DFT results

GaAs(110) terminated by one OH per top Ga and one H per top As, etch step *Ga + *OH + HCl(g) + H2O(g) → *Ga-Cl + H2O(g) + H2O(g) (HCl turning OH into H2O, with H2O as the proton's relay), 1.35 nm² cell; r²SCAN+rVV10 (remark: the saddle covers only a later part of the step; the saddle may be that of another motion; the surface is metastable, as it has a lower form); ZPE correction to E_a, referenced to the start of the path: 0.01 eV; ZPE correction to the transition-state energy (vs. separated reactants): 0.22 eV
zinc-blende ZnS(110) with 2/3 ML molecular H2S and 1/3 ML dissociated H2S (SH + H), ML counted per top Zn, reaction S-H* + SiH3(NiPr2) → S-SiH3* + HNiPr2 (first ligand exchange), 1.22 nm² cell; r²SCAN+rVV10 (remark: the reference surface relaxed to a lower form); ZPE shift of the forward reaction barrier, from the adsorbed state: -0.01 eV; ZPE correction to the transition state energy, referenced to the separated reactants: -0.01 eV; ΔE_ZPE of adsorption, prior to reaction: 0.00 eV; difference in zero-point energy between the separated products and the separated reactants (products minus reactants): 0.10 eV